Calculated properties

| formula | system | method | remark | result |
|---|---|---|---|---|
| O-precovered Ru(0001) (0.25 ML, hcp sites, 2×2) | As atom (bonded to 3 H, and to Ru of the surface) of intact adsorbed AsH3, coverage 0.99 per nm² | RPBE ΔSCF on r2SCAN+rVV10 geometries | its lab check passed, but had no case like this; its calibration, in a metal, may not carry over; at best metastable, as a reacted form is lower | BE(As 3d5/2) relative to the Fermi edge with single-line experimental calibration 42.37 eV |
| Li_i in amorphous SrTiO3 | Fermi level at mid-gap | HSE06 on r2SCAN geometries | not checked against measurements; a learned potential made the glass | most stable charge state 1 e |